Computed values

PdCuAg₂Cl₆ (space group No. 1); r2SCAN+rVV10; DOS effective mass m_d* of the conduction band 5.7 m_0; effective DOS N_c (T = 300 K) 3.4e+20 cm⁻³; splitting between the lowest CB and the next like-spin CB 0.67 eV; effective mass of holes 6.4 m_0; m*_DOS,h 9.9 m_0; valence band effective density of states N_v at room temperature 7.8e+20 cm⁻³